Relaxed structures from a DFT study of randomly placed Cu atoms on Al sites in Al (Fm-3m); 12.0 per 100 lattice sites

They can include metastable forms, forms that only their symmetry keeps from distorting, and reference structures, such as a clean host or a free molecule. Many lattices were held, and may come from another functional. Learned potentials proposed many of the starting structures, and made any amorphous part.

A periodic cell (183 Al and 25 Cu atoms), relaxed in PBEsol with the lattice free:
208
Lattice="4.0475 -9.9898 9.8996 3.9007 -7.9419 -11.7707 13.8028 5.9223 0.0731" pbc="T T T"
Al 5.902 -7.973 -9.802
Cu 7.88 -6.016 -9.756
Al 11.829 -5.999 -9.793
Al 10.011 -3.965 -9.769
Al 13.612 -3.947 -9.768
Al 15.711 -2.05 -9.782
Al 17.721 -3.995 -9.722
Cu 5.914 -9.912 -7.895
Al 9.82 -5.963 -7.852
Al 5.924 -5.918 -7.942
Al 7.852 -4.023 -7.942
Al 9.828 -9.953 -7.783
Al 4.032 -7.96 -7.801
Al 7.788 -7.953 -7.807
Al 11.811 -7.991 -7.789
Al 13.754 -5.932 -7.794
Cu 11.788 -4.008 -7.762
Al 15.771 -3.985 -7.764
Al 13.662 -2.052 -7.82
Al 17.851 -5.948 -7.716
Al 15.767 -0.048 -7.717
Al 7.685 -9.946 -5.896
Cu 5.92 -7.909 -5.899
Al 4.054 -5.959 -5.858
Cu 1.986 -3.98 -5.879
Al 9.82 -4.017 -5.878
Al 7.935 -1.987 -5.857
Cu 5.927 -11.981 -5.798
Al 9.85 -11.95 -5.806
Al 11.825 -9.978 -5.78
Al 9.805 -7.967 -5.823
Al 13.821 -7.957 -5.789
Al 7.779 -5.988 -5.801
Al 11.795 -5.958 -5.835
Al 15.798 -5.968 -5.811
Al 5.967 -3.963 -5.831
Al 13.742 -3.99 -5.821
Al 17.961 -4.014 -5.822
Al 15.794 -2.059 -5.795
Al 11.737 -2.002 -5.804
Al 13.803 -0.041 -5.814
Al 17.823 -7.959 -5.749
Al 4.09 -7.935 -3.963
Al 15.865 -12.043 -3.886
Al 7.873 -11.948 -3.851
Al 7.765 -7.967 -3.896
Cu 5.921 -5.958 -3.877
Al 4.024 -4.019 -3.886
Al 15.817 -0.011 -3.89
Al 13.802 1.936 -3.886
Al 9.882 -13.986 -3.816
Al 11.875 -12.018 -3.779
Al 5.956 -9.996 -3.817
Al 9.774 -9.972 -3.841
Al 13.863 -10.003 -3.811
Al 17.821 -10.047 -3.756
Al 11.829 -7.97 -3.832
Al 15.831 -7.958 -3.787
Al 9.822 -5.959 -3.834
Al 13.844 -5.978 -3.808
Al 17.803 -6.003 -3.789
Al 11.781 -3.981 -3.803
Al 15.838 -4.036 -3.811
Al 5.976 -2.025 -3.803
Al 9.79 -2.024 -3.779
Al 13.783 -2.026 -3.82
Al 7.944 -0.047 -3.827
Al 11.737 -0.049 -3.837
Al 19.75 -8.044 -3.75
Al 7.846 -3.984 -3.737
Al 4.069 -5.975 -1.959
Al 1.969 -3.991 -1.952
Al 3.952 -2.015 -1.973
Cu 7.904 -1.969 -1.961
Cu 15.831 -14.021 -1.91
Al 5.996 -11.931 -1.857
Cu 7.895 -9.994 -1.881
Al 11.885 -10.002 -1.872
Al 5.926 -8.014 -1.866
Al 9.808 -8.027 -1.917
Al 13.872 -7.975 -1.854
Al 7.803 -5.976 -1.942
Al 11.809 -5.973 -1.876
Cu 5.916 -4.006 -1.907
Cu 9.89 -4.024 -1.936
Al 13.858 -4.026 -1.864
Al 15.868 -2 -1.868
Al 5.949 0.046 -1.95
Al 13.798 -0.038 -1.886
Cu 9.869 0.05 -1.925
Al 11.787 1.995 -1.899
Al 13.755 3.981 -1.903
Al 9.962 -15.926 -1.758
Al 7.938 -14.01 -1.847
Al 13.964 -12.076 -1.836
Al 17.742 -12.065 -1.8
Al 9.876 -11.993 -1.846
Al 21.701 -12.006 -1.775
Al 15.832 -10.038 -1.829
Cu 19.749 -10.009 -1.804
Al 17.787 -8.021 -1.825
Cu 15.814 -6.002 -1.836
Al 17.756 -4.033 -1.821
Al 11.69 -2.014 -1.844
Al 11.886 -14.027 -1.717
Al 7.997 -3.885 -0.151
Al 5.986 -2.025 -0.083
Al 8.03 -0.118 -0.1
Cu 4.013 -7.967 0.016
Al 7.926 -8.018 0.05
Al 5.961 -5.967 0.043
Al 9.846 -5.986 0.017
Al 4.013 -3.977 -0.015
Al 11.762 -3.978 0.04
Al 1.993 -1.987 -0.02
Al 11.719 -0.059 0.018
Al 3.976 0.02 0.033
Al 9.836 2.058 0.008
Cu 11.813 3.942 0.036
Al 7.918 -15.958 0.086
Cu 9.906 -13.947 0.099
Al 7.953 -11.997 0.09
Al 11.889 -11.991 0.104
Cu 15.847 -11.953 0.122
Al 17.81 -10.062 0.121
Al 5.966 -9.975 0.057
Al 9.88 -9.989 0.072
Al 13.892 -10.041 0.1
Al 19.751 -8.069 0.125
Al 11.872 -8.005 0.084
Al 15.822 -7.993 0.122
Al 17.771 -6.052 0.106
Al 13.864 -6.005 0.084
Al 15.833 -4.024 0.084
Cu 9.864 -2.029 0.054
Al 13.806 -2.032 0.062
Al 15.85 -0.067 0.08
Al 5.969 2.008 0.066
Al 13.763 1.987 0.064
Al 9.945 -12.016 2.05
Al 5.936 -7.989 2.002
Al 3.988 -6.004 1.981
Al 7.942 -5.989 2.013
Al 1.998 -3.968 1.97
Al 5.971 -3.975 1.992
Al 9.896 -4.001 2.038
Al 17.8 -4.032 2.048
Al 15.842 -2.051 2.034
Al 3.955 -2.021 2.006
Al 7.95 -2.017 1.958
Al 11.832 -2.03 2.019
Al 5.932 -0.022 1.969
Al 9.877 -0.038 2.009
Al 13.811 -0.021 2.023
Al 11.805 2.028 1.987
Al 7.966 -13.988 2.069
Al 5.987 -12.011 2.071
Al 13.964 -12.031 2.054
Al 7.948 -10.004 2.093
Al 11.945 -10.017 2.107
Al 15.814 -10.011 2.113
Al 9.93 -8.009 2.07
Al 13.849 -8.027 2.132
Al 17.839 -8.049 2.143
Al 11.868 -6.012 2.067
Al 15.824 -6.035 2.138
Al 13.828 -4.031 2.056
Al 5.95 -9.973 4.037
Al 3.976 -8.021 4.034
Al 7.973 -7.996 4.049
Al 5.941 -5.995 3.994
Al 3.88 -3.971 4.007
Al 7.945 -4.021 4.001
Al 9.929 -2.027 4.041
Al 11.898 -0.007 4.006
Al 7.962 -12.031 4.054
Al 9.954 -9.992 4.098
Cu 13.874 -10.017 4.052
Al 15.794 -8.056 4.1
Al 9.986 -6.068 4.127
Al 17.837 -6.042 4.095
Al 11.916 -4.064 4.12
Al 15.833 -4.057 4.088
Al 13.864 -2.073 4.054
Al 15.818 -0.081 4.052
Al 11.911 -8.034 4.151
Al 13.829 -5.987 4.16
Al 5.994 -11.994 5.96
Al 8.011 -9.98 5.999
Al 5.927 -8.028 5.985
Cu 9.971 -8.043 6.015
Al 13.886 -8.049 6.042
Cu 11.928 -6.061 5.997
Al 3.949 -5.976 5.966
Al 7.958 -6.041 5.986
Al 15.876 -5.986 6.022
Cu 17.835 -4.076 6.047
Al 9.938 -4.047 6.001
Cu 13.883 -4.037 6.038
Al 15.835 -2.158 6.037
Al 11.958 -2.034 6.008
Al 5.971 -9.974 7.935
Al 8.016 -7.992 7.94
Al 11.937 -7.969 7.916
Al 10.01 -6.068 7.899
Al 13.872 -5.985 7.919
Al 3.973 -8.041 7.955
Al 15.838 -4.077 8.033

A periodic cell (183 Al and 25 Cu atoms), relaxed in PBEsol with the lattice free:
208
Lattice="3.9661 -7.8968 -11.8568 -11.8546 3.9859 -7.915 7.897 11.8802 -3.9873" pbc="T T T"
Al -1.959 4.014 -21.753
Al -0.026 6.102 -21.815
Al -5.928 -2.014 -19.765
Al -3.948 0.038 -19.786
Al -3.952 4.004 -19.784
Al 0.028 4.001 -19.771
Al -1.962 6.016 -19.815
Al 5.939 5.969 -19.787
Al -0.001 7.96 -19.796
Al -1.924 2.011 -19.749
Al 2.014 5.966 -19.733
Al -5.874 -3.936 -17.826
Al -7.925 -2.052 -17.845
Al -3.909 -1.997 -17.827
Al -5.935 0.02 -17.82
Al -1.919 0.051 -17.801
Al 3.88 1.947 -17.77
Al -3.964 2.019 -17.812
Cu 0.01 2.022 -17.836
Al -1.879 3.979 -17.779
Al 5.923 3.993 -17.819
Cu 3.933 5.941 -17.779
Al -3.955 5.987 -17.817
Al 0.011 5.975 -17.771
Al 2.036 7.932 -17.819
Al -1.99 7.982 -17.797
Al 0.003 9.948 -17.811
Al 1.868 3.907 -17.684
Al 0.182 0.118 -15.977
Al -1.849 2.038 -15.881
Al 3.933 3.994 -15.867
Al 5.885 5.976 -15.859
Al -2.031 9.986 -15.856
Al -3.897 -3.954 -15.775
Al 0.024 -3.932 -15.824
Al -5.896 -1.963 -15.835
Al 1.982 -1.964 -15.802
Al -1.855 -1.923 -15.818
Al -7.895 0.009 -15.84
Al -3.893 0.042 -15.835
Al 3.851 0.028 -15.831
Al -5.958 2.049 -15.833
Cu 2.004 2.013 -15.843
Al 5.942 2.01 -15.841
Al -3.938 3.989 -15.846
Cu 0.016 4.005 -15.811
Al 7.901 3.991 -15.799
Al -1.923 5.952 -15.82
Al 2.006 5.986 -15.843
Al 3.968 7.932 -15.82
Al -3.978 7.96 -15.841
Al 0.054 7.977 -15.809
Al 2.016 9.91 -15.804
Cu 0.02 -1.929 -13.866
Cu 3.959 -1.933 -13.862
Al -1.832 0.042 -13.881
Al 1.951 0.005 -13.86
Al 5.875 0.015 -13.865
Al -7.921 2.05 -13.879
Al -3.893 2.022 -13.875
Al 0.11 2.035 -13.944
Al 3.871 2.026 -13.871
Al 7.926 2.039 -13.861
Al -5.961 3.995 -13.871
Al -1.884 3.975 -13.87
Al 1.952 3.966 -13.93
Cu 9.832 3.993 -13.854
Al -3.935 5.944 -13.851
Al 0.076 5.982 -13.866
Al -5.957 7.938 -13.869
Cu 2 7.922 -13.866
Al -1.972 7.961 -13.854
Al 0.05 9.901 -13.852
Al -3.997 10.031 -13.908
Al -2.001 11.928 -13.891
Al 0.038 -5.944 -13.812
Al -1.947 -3.928 -13.842
Al 1.983 -3.901 -13.847
Al -3.912 -1.924 -13.83
Al -5.9 0.053 -13.839
Al 5.861 4.038 -13.809
Al 3.903 5.994 -13.791
Al 7.879 5.971 -13.796
Al 5.968 7.897 -13.78
Al 3.955 9.876 -13.849
Al 0.013 -3.934 -11.895
Al 3.935 -3.915 -11.888
Al 1.957 -1.956 -11.918
Al 5.87 -1.953 -11.906
Al -1.903 -1.936 -11.884
Al 3.877 0.032 -11.924
Al 0.066 0.107 -11.866
Al -9.909 1.963 -11.875
Cu 1.983 1.986 -11.883
Al 5.911 1.993 -11.89
Al 0.081 3.884 -11.875
Al -7.96 4.016 -11.877
Al 3.846 3.984 -11.857
Al 7.891 3.994 -11.912
Al -5.931 5.938 -11.864
Cu 5.887 5.985 -11.877
Al 9.866 5.957 -11.924
Al -3.946 7.943 -11.9
Al 3.898 7.92 -11.864
Cu 7.906 7.936 -11.907
Al -5.941 9.944 -11.929
Al -1.974 9.935 -11.903
Al 1.999 9.897 -11.87
Al -4.014 11.932 -11.916
Al 0.015 11.907 -11.899
Al -2.049 13.941 -11.934
Al 2.005 -6.002 -11.818
Al -7.874 0.048 -11.848
Al -3.897 0.064 -11.838
Al -5.898 2.034 -11.847
Al -1.943 2.015 -11.823
Al -3.896 3.957 -11.798
Al -1.871 5.926 -11.841
Al 1.911 5.992 -11.783
Al 0.076 7.939 -11.825
Al 5.905 4.03 -9.952
Al 7.854 6.014 -9.996
Al 5.978 7.931 -9.957
Al -0.011 13.914 -9.972
Al 1.953 -3.939 -9.87
Al 0.011 -1.984 -9.857
Al 3.91 -1.915 -9.854
Al 5.862 0.022 -9.882
Al -5.872 0.084 -9.869
Al -1.957 0.08 -9.885
Al 1.952 0.088 -9.898
Cu 0.017 1.949 -9.891
Cu -3.958 2.002 -9.898
Al 3.898 1.995 -9.91
Al -1.785 3.946 -9.854
Al 1.809 3.916 -9.864
Al -9.945 3.975 -9.896
Al -5.92 3.955 -9.859
Al -7.957 5.903 -9.873
Al -3.922 5.955 -9.869
Cu 0.003 5.99 -9.911
Al 3.957 6.001 -9.921
Al -5.932 7.926 -9.891
Al -1.95 7.921 -9.915
Cu 2.025 7.934 -9.881
Al 9.807 7.937 -9.94
Al -3.951 9.92 -9.921
Al 0.028 9.93 -9.894
Al 3.973 9.871 -9.9
Al -1.992 11.935 -9.904
Al 2.014 11.951 -9.906
Al -7.927 2.066 -9.849
Al -3.888 3.898 -7.955
Al 3.928 4.014 -7.968
Al -1.868 5.915 -7.967
Al 1.88 5.96 -8.031
Al 0.002 7.935 -7.984
Cu 7.858 7.908 -7.991
Cu 5.88 9.888 -7.992
Al 3.973 11.875 -7.962
Al -1.948 -1.962 -7.907
Al 1.942 -1.95 -7.896
Al -0.018 0.045 -7.915
Al -3.916 0.089 -7.9
Cu 3.887 0.05 -7.934
Al -5.884 2.025 -7.908
Al -1.904 2.027 -7.944
Al 1.909 2.014 -7.943
Al 5.871 1.971 -7.928
Cu -7.856 3.964 -7.911
Cu 0.011 3.978 -7.857
Al -5.916 5.913 -7.915
Al 5.953 6.04 -7.913
Al -3.885 7.95 -7.854
Al 3.983 7.951 -7.942
Al -2.008 9.888 -7.854
Al 1.963 9.888 -7.946
Al -0.034 11.907 -7.853
Al 7.751 9.778 -6.108
Al 1.971 0.025 -5.95
Al 3.884 1.974 -5.963
Al -5.875 3.936 -5.959
Al -1.953 3.929 -5.976
Al 1.94 3.971 -5.962
Al -3.867 5.948 -5.991
Al -0.032 5.96 -5.962
Al 3.942 5.975 -5.976
Cu -1.927 7.888 -6.004
Al 1.959 7.924 -5.952
Cu 5.904 7.911 -5.972
Al 4.058 9.881 -6.003
Al 5.965 11.865 -6
Al -0.055 -2.011 -5.872
Al -1.988 0.027 -5.925
Cu -3.929 1.995 -5.91
Al 0.048 2.01 -5.904
Al -0.004 0.013 -3.982
Al -2.011 2.012 -3.984
Cu 1.94 1.978 -3.95
Al 3.889 3.913 -3.965
Al 3.997 7.95 -4.009
Al 5.968 9.992 -3.967
Al 0.01 3.974 -3.917
Al 1.927 5.97 -3.95
Al 0.007 1.947 -1.976
Al 1.941 3.932 -1.994
Al 3.954 5.934 -2.009
Cu -0.012 -0.015 -0.06

A periodic cell (183 Al and 25 Cu atoms), relaxed in PBEsol with the lattice free:
208
Lattice="0.0036 7.9724 11.9583 -0.0043 -11.9646 7.9762 15.6093 0.0063 0.0005" pbc="T T T"
Al 7.818 -0.036 0.045
Al 11.703 -0.033 0.063
Al 0.016 -2.025 1.986
Al 3.846 -1.998 2.017
Cu 7.769 -1.986 2.006
Cu 11.781 -2.014 2.02
Al 1.929 0.003 2.015
Al 5.856 -0.031 2.003
Al 9.759 -0.002 2.013
Al 13.679 -0.013 1.998
Al 9.762 -2.048 3.814
Cu 0.024 -4.031 3.923
Al 7.836 -3.956 3.885
Al 11.712 -3.95 3.913
Al 11.729 -0.074 3.946
Al 3.875 -4.008 4.013
Al 5.879 -2.018 3.973
Al 13.745 -2.028 4.019
Al 0 0.012 4.023
Al 3.885 0.001 4.01
Al 7.815 -0.044 3.969
Al 1.966 2.018 3.976
Al 5.812 2.049 3.966
Al 9.766 2 3.973
Al 13.691 2.022 3.978
Al 1.838 -2.045 4.057
Al 13.873 -4.088 5.829
Cu 0.031 -6.03 5.939
Al 11.769 -5.932 5.911
Al 1.769 -4.034 5.931
Al 7.8 2.01 5.943
Al 5.821 -7.956 5.985
Al 1.864 -7.924 5.981
Al 9.759 -7.924 6.013
Al 13.761 -7.878 5.987
Al 3.877 -6.008 5.997
Al 7.789 -5.943 6.014
Al 5.874 -4.012 6.031
Al 9.752 -3.991 5.998
Al 3.887 -2.032 5.982
Al 7.832 -2.037 6.005
Al 11.726 -2.036 5.979
Cu 15.592 -1.938 6.015
Al 1.924 -0.011 6.033
Al 5.839 -0.003 5.989
Al 9.797 -0.045 5.98
Al 13.667 -0.029 6.019
Al 11.725 1.949 5.992
Al 0.041 2.013 6.012
Al 3.854 2.026 6.083
Al 1.987 3.969 6.106
Al 1.849 -6.059 7.945
Al 13.676 -2 7.908
Al 1.918 -9.857 7.983
Al 5.827 -9.93 8.013
Al 9.751 -9.934 7.994
Al 13.703 -9.902 7.967
Cu 0.006 -7.98 7.98
Al 11.722 -7.863 7.99
Al 13.8 -6.003 7.961
Al 9.692 -5.92 8.043
Al 11.776 -4.067 7.971
Al 3.85 -4.019 8.007
Cu 7.811 -3.96 7.992
Al 15.604 -3.976 7.982
Al 1.912 -2.024 7.965
Al 5.847 -2.034 8.009
Al 9.796 -2.012 7.963
Al 0.024 0.042 7.998
Al 3.869 -0.042 8.003
Al 7.797 0.005 7.97
Cu 11.743 -0.043 8.003
Al 9.794 1.938 7.972
Al 13.638 1.943 8.008
Cu 1.93 1.957 7.969
Al 5.85 2.026 7.969
Al 15.606 3.905 8.021
Cu 3.894 4.013 7.985
Al 7.833 3.994 7.966
Al 11.71 3.983 7.972
Al 3.903 -7.94 8.052
Al 7.755 -7.924 8.095
Al 5.9 -5.974 8.115
Al 0.042 -9.848 9.94
Al 13.675 -7.906 9.942
Al 5.896 -3.976 9.933
Al 9.742 -4.002 9.938
Al 1.921 0.048 9.915
Al 13.65 -0.014 9.949
Al 3.878 2.022 9.854
Al 1.944 3.874 9.871
Al 0.02 6.001 9.942
Al 3.875 5.976 9.947
Al 3.878 -9.897 9.965
Al 7.769 -9.945 9.984
Al 11.728 -9.94 9.96
Cu 1.956 -7.979 9.975
Cu 5.829 -7.963 9.982
Al 9.773 -7.898 9.956
Al 0.126 -6.07 10.003
Al 3.792 -6.04 9.988
Cu 7.812 -5.922 9.971
Cu 11.733 -5.946 9.965
Al 1.946 -3.968 9.982
Al 13.661 -4.016 9.974
Cu 3.883 -2.002 9.955
Al 7.851 -2.009 9.953
Al 11.729 -1.988 9.961
Al 15.558 -1.991 10.011
Al 5.831 -0.028 9.955
Al 9.79 -0.049 9.964
Al 7.823 1.997 9.995
Al 11.686 1.951 9.977
Cu 15.602 1.956 9.961
Al 5.835 3.984 9.954
Al 9.772 4.002 10.002
Al 13.661 3.957 9.972
Al 7.821 5.976 9.986
Al 11.7 6.004 9.96
Al 5.868 -6.016 11.824
Al 3.822 -7.93 11.919
Al 7.771 -7.923 11.85
Al 11.71 -7.929 11.925
Al 9.756 -5.967 11.881
Al 13.645 -5.984 11.919
Al 0.005 -3.995 11.947
Al 3.894 -3.997 11.892
Al 7.822 -3.985 11.92
Al 11.698 -3.944 11.894
Al 5.798 -1.993 11.912
Cu 9.741 -2.037 11.916
Cu 13.669 -1.982 11.943
Al 1.985 -1.935 11.932
Al 3.868 0.006 11.896
Al 15.59 0.002 11.949
Al 13.675 1.999 11.932
Al 0.013 3.937 11.906
Al 1.945 5.967 11.908
Al 0.118 -7.921 11.971
Cu 1.969 -5.959 11.975
Al 7.838 -0.053 11.951
Al 11.712 -0.079 11.966
Al 1.912 1.946 11.961
Al 5.841 1.984 11.961
Al 9.775 2.018 12.017
Al 3.87 3.954 11.966
Al 5.858 5.976 11.997
Al 13.654 5.965 11.999
Al 7.842 4.027 12.081
Al 11.699 4.019 12.098
Al 9.776 5.938 12.166
Al 9.756 -7.956 13.924
Al 0.056 -5.978 13.945
Al 3.862 -6.001 13.925
Al 7.783 -5.966 13.933
Al 1.977 -3.981 13.887
Al 5.805 -3.975 13.923
Al 9.773 -3.958 13.913
Al 13.655 -3.955 13.928
Al 0.002 -1.964 13.916
Al 7.821 -2.009 13.921
Al 11.723 -2.028 13.919
Al 9.791 -0.067 13.931
Cu 1.864 0.017 13.935
Al 13.641 -0.023 13.934
Al 5.796 -7.958 13.966
Al 13.683 -7.963 13.961
Al 11.713 -5.923 13.972
Al 3.829 -1.859 13.989
Al 5.843 -0.015 13.971
Al 3.826 1.863 14.007
Al 7.821 1.975 13.957
Al 11.744 1.996 13.992
Al 15.585 1.971 14.004
Cu 9.77 3.942 13.976
Al 1.912 3.952 13.999
Al 5.822 3.98 13.962
Al 13.722 3.97 14.044
Al 9.781 -5.917 15.942
Al 13.652 -5.931 15.946
Cu 11.72 -3.96 15.919
Al 5.785 -1.955 15.95
Al 1.946 -1.87 15.927
Al 15.551 0.049 15.919
Al 9.756 2.033 15.917
Cu 13.676 1.979 15.921
Al 1.972 -5.991 15.99
Al 5.801 -5.995 15.95
Al 0.078 -3.964 15.956
Al 7.776 -3.975 15.951
Al 3.827 -3.949 15.979
Al 9.808 -2.037 15.964
Al 13.652 -2.032 15.956
Cu 3.849 0.018 15.997
Al 7.833 -0.009 15.956
Al 11.756 0.036 15.955
Al 1.9 1.941 15.957
Al 5.828 1.959 15.95
Cu 1.953 -3.967 17.922
Al 13.623 -3.985 17.932
Al 0.037 -2.01 17.938
Al 3.833 -1.952 17.935
Al 11.734 -1.978 17.944
Al 5.843 -3.977 17.952
Al 9.786 -3.998 17.959
Al 7.801 -1.981 17.968
Al 0.042 -3.98 19.892
Al 3.849 -3.959 19.909
